First-principles data

Within hybrid DFT (HSE06), the vacancy-strontium pair (Vac_O–Sr_Hf) in orthorhombic hafnia (HfO2) (Pca2_1, no. 29) (charge +1, spin 1/2, on the O site with 3 Hf at a mean 2.10 Å, about C1 symmetry, nucleus: Sr with 7 O at 2.30 to 2.72 Å, part of the defect, 2.67 Å from the atom with the most spin) (remark: this charge is never the stable one; the electron may be partly the host's own; the isotropic part lacks core polarization) is found to have a smallest-magnitude principal value of the ⁸⁷Sr hyperfine tensor of 0.01 MHz, a ⁸⁷Sr principal hyperfine coupling constant of intermediate magnitude of -0.02 MHz and a strontium-87 hyperfine tensor eigenvalue with the largest absolute value of -4.90 MHz. The strontium-carbon pair (Sr_Zr–C_O) in monoclinic zirconium dioxide (P2_1/c, no. 14) (charge -1, spin 1/2, on the O site with 3 Zr at a mean 2.09 Å, about C1 symmetry, nucleus: Sr with 6 O at 2.29 to 2.50 Å, part of the defect, 2.9 Å from the atom with the most spin) was studied in hybrid DFT (HSE06) (remark: the isotropic part lacks core polarization), where its smallest-magnitude principal value of the ⁸⁷Sr hyperfine tensor equals 1.16 MHz, its ⁸⁷Sr principal hyperfine coupling constant of intermediate magnitude equals 1.68 MHz and its strontium-87 hyperfine tensor eigenvalue with the largest absolute value equals 2.12 MHz.